crystal, system, method, remark, result
amorphous In-Zn oxide (In:Zn = 1:3), "O atom (neighbours Zn at 1.85 Å (which has 3 O), Zn at 1.89 Å (4 O), Zn at 1.89 Å (4 O); 3.74 Å from the defect) at an O vacancy (charge 0; the missing O was bonded to 1 In and 3 Zn; nearest metals Zn at 1.8 Å, Zn at 1.9 Å, In at 2.2 Å, Zn at 2.8 Å and Zn at 3.4 Å)", r2SCAN ΔSCF, not checked against measurements; a learned potential made the glass, core-level O 1s binding-energy shift (relative to its element's mean in the defect-free film) 0.01 eV
H in a subsurface interstitial site below the Ni-terminated (100) face of Ni2Si in the δ phase, "b < a < c setting, least strongly bound H of an adlayer of 9.6 nm⁻² (5/cell), others kept on the surface, lowest-energy site at 2.15 to 4.3 Å depth", rev-vdW-DF2, -, height of H above the clean surface's top atoms -3.96 Å; distance from H to the nearest Ni 1.65 Å; distance from H to the nearest Si 1.94 Å; distance from H to the nearest other H of the layer 4.81 Å; Bader charge of H -0.19 e
(111) face of bare gold, "ordered monolayer of the carboxylic acid C7H6O2 (R-COOH → RCOO* + ½ H2, R = phenyl), coverage 3.43 molecules nm⁻², 1 per surface cell", BEEF-vdW on rev-vdW-DF2 geometries, this kind of calculation missed its lab check; such changes were mostly too negative; without the herringbone reconstruction, change in work function on coating -0.77 eV
monoclinic zirconia, "Ta substitutional on Zr next to a La substitutional on Zr, charge +1, spin 1/2, about C1 symmetry, nucleus: O with 3 Zr at 2.06 to 2.16 Å, 2.79 Å from the atom with the most spin", r2SCAN on HSE06 geometries, "a lower, rearranged state exists; in a test radical the isotropic part was over 25% off the all-electron value", isotropic ¹⁷O hyperfine coupling a -5.20 MHz; axial ¹⁷O hyperfine coupling b (A∥ = a + 2b) -4.79 MHz
"interstitial O near the SiO2/Si0.75Ge0.25(110) interface, with Si0.75Ge0.25 strained to match Si", "0.6 Å into the Si0.75Ge0.25 from interface 1, bonded to 2 Si at charge 0", hybrid DFT (HSE06), one site in one model, "net spin moment (charge state 0) 0.00 μB; length of the O atom's shortest bond, to Si (charge state 0) 1.605 Å; intrinsic atomic orbital (IAO) charge of the O atom (charge state 0) -0.90 e"
4H-silicon carbide, "S substitutional on C next to a B substitutional on C, 4H polytype, charge state +1, at the C site with 4 Si neighbors at 1.89 Å and the C site with 4 Si neighbors at 1.88–1.90 Å", DFT (r2SCAN), such values missed their lab check, "initial-state C 1s binding-energy shift from the perfect crystal (mean over 2 atoms 3.5 Å from the defect's centre) 0.64 eV; initial-state C 1s binding-energy shift from the perfect crystal (mean over 4 atoms 4.1 Å from the defect's centre, the lower in value of 2 sorts there) 0.11 eV; initial-state C 1s binding-energy shift from the perfect crystal (mean over 2 atoms 4.1 Å from the defect's centre, the higher in value of 2 sorts there) 0.63 eV; initial-state C 1s binding-energy shift from the perfect crystal (one atom 4.5 Å from the defect's centre) 0.60 eV; initial-state C 1s binding-energy shift from the perfect crystal (one atom 4.7 Å from the defect's centre) 0.07 eV"
polar orthorhombic (Pca21) Hf0.5Zr0.5O2 with Li on 6.25% of the cation sites and compensating vacancies on 4.69% of the O sites, "fully relaxed, single Hf15Zr15Li2O61 SQS", r2SCAN+rVV10, the polar phase is strongly distorted, density 7.812 g/cm³; effective polar phonon frequency 239 cm-1
gallium nitride, "missing N atom next to a Mn substitutional on Ga, q = +2, S = 3/2, approximate Cs symmetry", r2SCAN on HSE06 geometries, may be spin-contaminated, net spin on all the Ga atoms -0.34 electrons; net spin on all the Mn atoms 3.56 electrons; net spin on all the N atoms -0.23 electrons
silicon, "Mo substitutional, net charge -1, 1 unpaired e⁻, 1E20 defects/cc, free-carrier scattering omitted", HSE06 (partly with r2SCAN force constants) + T-matrix and Boltzmann transport, "the same calculation in r2SCAN missed its lab check on dopants that give free carriers; leaves out scattering by the defect's spin or reorientation; from a small supercell, whose images affect the defect strongly; the force constants are rough", reduction of the lattice thermal conductivity at 300 K 56 %; added thermal resistivity at 300 K 7.3 m K/kW
amorphous Ta2O5 surface with OH at an areal density of 4.7 nm⁻², "C atom (in C4H12N2Ti; bonded to 3 H and N; one of 4 alike) of the adsorbed product of the step O-H* + O-Ti(NMe2)3* → (O)2Ti(NMe2)2* + HNMe2 (earlier: Ti(NMe2)4 binds at O-H and loses NMe2 as HNMe2), adsorption density 0.79 nm⁻²", HSE06 ΔSCF on r2SCAN+rVV10 geometries, "its lab check passed, but had no case like this; one small patch, and a learned potential made the glass; the surface is metastable, as it has a lower form; the product may have lower forms", "core-level C 1s binding energy (from the vacuum level of the adsorbate-free surface, calibrated to one measured line) 290.01 eV"
a Ge dangling bond (backed by two Si and one Ge) near the interface of SiO2 on relaxed Si0.5Ge0.5(001), "0.9 Å into the Si0.5Ge0.5 from interface 1, total charge 0, reaction: Ge-H + HF → Ge-F + H2", HISS, one path at one site in one model; not checked against measurements, forward barrier 2.07 eV; reverse barrier 1.08 eV; reaction energy (final less initial state) 0.98 eV
low-density a-InGaZnO4 model with ρ = 4.75 g·cm⁻³, "In atom (neighbours O at 2.17, 2.18, 2.20 and 2.30 Å; nearest metal Zn at 3.07 Å; 5.39 Å from the defect) with the most spin in its sphere at an O vacancy (charge +1; the missing O was bonded to 1 In, 1 Ga and 2 Zn; nearest metals Ga at 2.0 Å, In at 2.1 Å, Zn at 2.7 Å, Zn at 2.8 Å and In at 3.3 Å)", DFT (r2SCAN), a learned potential made the glass; this form is never the stable one in HSE06, net s spin on the atom (in its PAW sphere) 0.113 electrons; net p spin on the atom (in its PAW sphere) 0.042 electrons; net d spin on the atom (in its PAW sphere) 0.007 electrons
polar orthorhombic (Pca21) ZrO2 with Ti on 12.5% of the cation sites, "(111) film at +2% biaxial strain, one quasi-random Zr28Ti4O64 cell, uniform polarization reversal with the polar and spacer layers swapping roles", DFT (PBEsol), not checked against measurements; the polar phase is strongly distorted, "switching barrier 14.9 meV per formula unit; energy of the reversed state relative to the start, with the dopants left in place -1.8 meV per formula unit; spontaneous polarization (half the charge switched along c) 38.5 μC/cm²"
Rh(CH3C(O)CHC(CH2)O)(CO)2 adsorbed on the Rh(100) surface, -, rev-vdW-DF2, -, net Bader charge on the adsorbate -0.85 e; work function change on adsorption (one adsorbate per 1.82 nm²) -0.21 eV; highest harmonic wavenumber of the adsorbate 3082 cm-1
"Zn/O co-substituted B1-Al0.67Sc0.33N (Zn on 4.17% of cation sites, O on 4.17% of anion sites)", "fully relaxed, single Al30Sc16Zn2N46O2 SQS", DFT (LDA), the same calculation in HSE06 missed its lab check, calculated band gap (counting any defect levels) 1.2 eV
polar orthorhombic (Pca21) Hf0.75Zr0.25O2 with Mg on 3.12% of the cation sites and compensating vacancies on 1.56% of the O sites, "unstressed, one Hf23Zr8MgO63 SQS, uniform polarization inversion, polar → tetragonal → reversed polar", r2SCAN+rVV10, not checked against measurements, "switching barrier 57.7 meV per formula unit; energy of the reversed state relative to the start, with the dopants left in place 9.2 meV per formula unit; spontaneous polarization (half the charge switched along c) 50.1 μC/cm²"
short-circuited TiN(111)/Pca2_1-Hf0.5Zr0.5O2(001)/TiN(111) heterostructure with each electrode terminated by its Ti plane, "8 cation planes thick, ordered alloy, rock-salt TiN strained to fit the film, abrupt single-domain model, polarization counted from cubic fluorite, with Ti in place of all the outermost cations at its top interface, polarized toward the top interface", r2SCAN+rVV10, not checked against measurements; sensitive to spin; electrons in the film probably pin an interface's barrier; the film became distorted at an interface; the reference film became distorted at an interface, shift of the top interface's electron barrier from the stoichiometric interface's 0.25 eV
"hydroxylated bixbyite In2O3(111), with 3.4 bridging OH per nm²", "reaction O-InMe2* + N2O → O-InMe(OMe)* + N2 (oxidant's insertion; following O-H* + InMe3 → O-InMe2* + CH4; the grafted In is bonded to one O and one OH of the surface), lateral cell size 1.78 nm²", r2SCAN+rVV10, -, "highest occupied level of the slab (before the step, relative to vacuum) -5.96 eV; lowest unoccupied level of the slab (before the step, relative to vacuum) -4.26 eV; change in the cell's outward dipole (at the transition state, from the surface before the step) -0.09 e Å; Hirshfeld charge of the reacting In atom (at the transition state) 0.53 e"
CCO(ads) → CO(ads) + C(ads) on Ir(100), -, RPBE//rev-vdW-DF2, -, activation barrier from the adsorbed reactant 0.60 eV
"cerium-doped c-SrTiO3 (Pm-3m) (Ce on 6.25% of Ti sites, 1.0×10²¹ Ce atoms per cm³)", "neutral dopants in a periodic supercell, undoped r2SCAN lattice parameters, without SOC", DFT (r2SCAN), not checked against measurements; forms that distort the whole host were lower, "band velocity relative to the undoped band's (corrected for the array's band folding, conduction band, at the level that one electron per dopant would reach) 1; spectral weight kept by the unfolded band (conduction band, at the level that one electron per dopant would reach) 72 %; share of the band on Ce (conduction band, at the level that one electron per dopant would reach) 0.4 %; share of the band on the replaced atom before doping (conduction band, at the level that one electron per dopant would reach) 6.0 %"
amorphous In-Ga-Zn-O (In:Ga:Zn = 3:1:1), "O atom (bonded to 3 In; 3.46 Å from the defect) at an O vacancy (charge +2; the missing O was bonded to 3 In and 1 Zn; nearest metals In at 2.5 Å, In at 2.6 Å, Zn at 2.7 Å, In at 2.9 Å and In at 3.4 Å)", HSE06 on r2SCAN geometries, such values missed their lab check; a learned potential made the glass, quadrupole coupling C_Q of ¹⁷O 6.55 MHz
diamond (carbon), "O substitutional next to a Ge substitutional, charge -1, spin 1/2, about C1 symmetry, nucleus: C with 4 C at 1.52 to 1.55 Å, 2.29 Å from the atom with the most spin", r2SCAN on HSE06 geometries, -, net spin on the atom (in its Voronoi cell) 0.046 electrons
the reaction N2H4* → NH2NH* + H* on Mo(321) precovered with 3.6 N(CH3)2 per nm², 1.11 nm² cell, harmonic transition-state theory on optB88-vdW//rev-vdW-DF2, the same calculation in rev-vdW-DF2 missed its lab check on clean surfaces' barriers, "log10 of the forward rate constant in s⁻¹ (200 °C) 8.9; log10 of the forward rate constant in s⁻¹ (300 °C) 9.6; log10 of the forward rate constant in s⁻¹ (400 °C) 10.1; log10 of the backward rate constant in s⁻¹ (300 °C, per site at unit coverages) -3.6"
aqueous oxidation of the Si-As bond of SiH2(OH)-AsH2 (a cluster model of arsenic-doped silicon) by H2O2 with F⁻, "+3 explicit H2O, [preassociated etchant] = 1 M, stepwise oxidation", r2SCAN-D4/SMD//B3LYP-D4, this method missed its lab check, "Gibbs energy barrier at 25 °C (largest rise from the reactants or any minimum reached first) 40.3 kJ/mol; log10 of the Eyring rate per bond in s⁻¹ (25 °C, 1 mol/L of preassociated etchant) 5.7"